Calculated properties

formula; space group; case; functional; remark; result
elementary step Al(CH3)2Cl* + RuF5* → Al(CH3)2ClF* + RuF4* on Al/Ru-terminated RuAl(110); -; -; harmonic transition-state theory on r2SCAN+rVV10//rev-vdW-DF2; "the same calculation in rev-vdW-DF2 missed its lab check on barriers; the path may rise further; only an estimate, as no saddle converged; the slab's lower magnetic state isn't used; further bonds break past the saddle"; "log10 of the forward rate constant in s⁻¹ (200 °C, per site at unit coverages) 9.8; log10 of the forward rate constant in s⁻¹ (300 °C, per site at unit coverages) 10.2; log10 of the forward rate constant in s⁻¹ (400 °C, per site at unit coverages) 10.4"
triniobium aluminide (Nb3Al); No. 223; suspended (100)-oriented film, 0.98 nm in thickness,, 7 atomic layers, both faces Al/Nb-terminated, 300 K, current along the less conductive in-plane <100> axis; r²SCAN; "not checked against measurements; magnetic here, unlike the bulk, perhaps spuriously; functionals differ widely on its moments"; "ballistic conductance per width 5.03 G₀/nm; ballistic conductance per cross-sectional area 0.399 ×10¹⁵ S/m²; ratio to the bulk's ballistic conductance per area 0.414; ratio to the bulk's conductivity (at the same constant relaxation time) 0.283; share of the ballistic conductance in the majority spin channel 54 %"
low-cristobalite SiO2(101) with 4.9 single silanol groups per square nanometre; -; "reaction O-WCl4* + H2S → O-WCl3(SH)* + HCl (co-reactant's ligand exchange; following O-H* + WCl5 → O-WCl4* + HCl; the grafted W is bonded to one O and one OH of the surface), 1.63 nm² cell"; HSE06-D3(BJ)//r2SCAN+rVV10 with a ωB97M-V cluster correction; not checked against measurements; "adsorption energy before reaction (negative if bound) -0.81 eV; reaction energy (from the separated reactants to the separated products) 0.05 eV; reaction energy (from the separated reactants to the adsorbed products, before desorption) -0.05 eV; desorption energy of the gaseous product 0.10 eV"
Ge-Ge bond cleavage by F⁻ in the germanium cluster model GeH2(GeH3)-GeH3 in water; -; 1 further explicit water, etchant at 1 mol/L, direct path with no adduct; LC-ωPBE-D3(BJ)/SMD//B3LYP-D4; "this method missed its lab check; with so few waters the barrier may be far off; ωB97M-V's barriers for Ge and SiGe are far above those from measured etch rates"; "Gibbs energy barrier at 25 °C (largest rise from the reactants or any minimum reached first) 138.0 kJ/mol; log10 of the Eyring rate per bond in s⁻¹ (25 °C, 1 mol/L of etchant) -11.4"
Ge(100)-(2×1) surface made up of H–Ge–Ge–OH dimers with all OH groups on one side of the row; -; "band of the N-C stretch of CH2 bonded to C and N (mixed with the C-C stretch of CH3 bonded to C; rock of CH3 bonded to C; 2 modes per cell) at the reacting site after the step O-H* + Hf(NEtMe)4 → O-Hf(NEtMe)3* + HNEtMe, 1.3 nm² cell"; r2SCAN+rVV10; "not checked against measurements; the product may have lower forms"; infrared intensity (per cell, field normal to the surface) 2.1 km/mol
SiI3OCH3* on Si-terminated ZrSi2(021) (c < a < b); -; -; rev-vdW-DF2; -; "shortest bond from adsorbate I to surface Zr 3.08 Å; C-H bond length within the adsorbate 1.10 Å; C-O bond length within the adsorbate 1.44 Å; O-Si bond length within the adsorbate 1.64 Å; longest Si-I bond length within the adsorbate 2.59 Å"
monoclinic zirconia; No. 14; substitutional N on the O site, on the O site with 3 Zr neighbours at a mean 2.09 Å, net spin 0 μB at charge +1 and 1 μB at charge 0; r²SCAN; "one charge is never the lowest (negative U); a lower electronic state was found; from an extrapolated curve; such values missed their lab check"; relaxation energy (charge 0, from the geometry of charge +1) 3.61 eV
reactant complex of the gas-phase abstraction Rh(EtCp)(CO)2 + O → Rh(cyclo[C(CH2CH2)CHCHCHCH])(CO)2 + OH; -; triplet; r2SCAN-D4//ωB97X-D3(BJ); not checked against measurements; enthalpy at 298 K relative to the separated reactants -83.3 kJ/mol
a-InGaZnO4 (6.9 OH/nm²); -; "band of the rock of CH3 bonded to C (mixed with the rock of CH2 bonded to C and O; the 3rd highest in wavenumber of 3 such; 4 modes per cell) at the reacting site after the step O-H* + Si(OEt)4 → O-Si(OEt)3* + EtOH, 1.2 nm² cell"; r2SCAN+rVV10; "such values missed their lab check in r2SCAN+rVV10; one small patch, and a learned potential made the glass; the product may have lower forms"; "harmonic wavenumber of the band's lowest mode 796 cm-1; harmonic wavenumber of the band's highest mode 827 cm-1"
zinc-blende Si0.5Ge0.5; No. 216; Sb-P pair (Sb_Si–P_Ge), an ordered alloy, charge +1, spin 1/2, about C3v symmetry, nucleus: Sb with 3 Ge at 2.61 Å and 1 P at 2.76 Å, part of the defect, 2.76 Å from the atom with the most spin; HSE06; -; "quadrupole coupling eQVzz/h of ¹²¹Sb -128 MHz; field-gradient asymmetry η 0.00; net spin on the atom (in its Voronoi cell) 0.226 electrons; net s spin on the atom (in its PAW sphere) 0.069 electrons; net p spin on the atom (in its PAW sphere) 0.093 electrons; net d spin on the atom (in its PAW sphere) 0.002 electrons"
corundum (alumina); -; H-Zn pair (H_i–Zn_Al), charge +1, spin 1/2, about C1 symmetry, nucleus: O with 3 Al at 1.87 to 1.90 Å and 1 Zn at 2.23 Å, 2.63 Å from the atom with the most spin; HSE06; -; "isotropic ¹⁷O hyperfine coupling a -6.64 MHz; axial ¹⁷O hyperfine coupling b (A∥ = a + 2b) -6.53 MHz; quadrupole coupling eQVzz/h of ¹⁷O 2.91 MHz; field-gradient asymmetry η 0.12; net spin on the atom (in its Voronoi cell) 0.036 electrons; net s spin on the atom (in its PAW sphere) 0.001 electrons"
rhombohedral lanthanum aluminate; -; H-Si pair (H_i–Si_Al), charge 0, atom: O with 1 Si at 1.72 Å and 4 La at 2.33 to 3.14 Å, 1.7 Å from the defect; HSE06 ΔSCF on r2SCAN geometries; such values missed their lab check; core-level O 1s binding-energy shift (relative to the perfect crystal) -0.44 eV
interstitial O near the interface of amorphous HfO2 on amorphous InGaZnO4; -; 0.0 Å into the amorphous HfO2 from interface 1, bonded to 2 O at charge +2, bonded to 1 Ga + 1 Hf + 1 Zn at charge -2; HSE06; "one site in one model; the defect moves or rebonds away from this site; this method missed its lab check"; isotropic O-17 hyperfine coupling of the atom with the most spin (charge state -1) -88.1 MHz
gallium arsenide (GaAs); -; substitutional W on the Ga site, charge 0, spin 1/2, about D2d symmetry, nucleus: Ga with 4 As at 2.45 to 2.46 Å, 8.02 Å from the atom with the most spin, mean of 4 alike; HSE06; "the ground state is unsure; the isotropic part lacks core polarization"; "principal ⁶⁹Ga hyperfine value (smallest in size) 5.70 MHz; principal ⁶⁹Ga hyperfine value (middle in size) 5.74 MHz; principal ⁶⁹Ga hyperfine value (largest in size) 6.91 MHz"
MoF6* → MoF5* + F* on H-precovered, Si-terminated Mo3Si(110) (14.8 H/nm²); -; 1.35 nm² cell; rev-vdW-DF2; -; "Mo-F distance in the transition state (breaking bond) 3.20 Å; magnitude of the transition state's imaginary frequency (rigid slab) 29 cm-1; net Bader charge on the adsorbate in the transition state -1.42 e; zero-point correction to the forward barrier 0.00 eV"
amorphous In-Ga oxide (In:Ga = 1:1); -; "O atom (bonded to 3 In; 2.77 Å from the defect) at an O vacancy holding two H (charge 0; as two H on metals; the missing O was bonded to 2 In and 2 Ga; nearest metals Ga at 2.2 Å, Ga at 2.2 Å, In at 2.3 Å, In at 2.8 Å and In at 3.4 Å)"; r²SCAN; "not checked against measurements; a learned potential made the glass; with the core hole its sign may differ"; "initial-state O 1s binding-energy shift (relative to its element's mean in the defect-free film) -0.42 eV; initial-state O 1s binding-energy shift (relative to the same atom without the defect) -0.23 eV"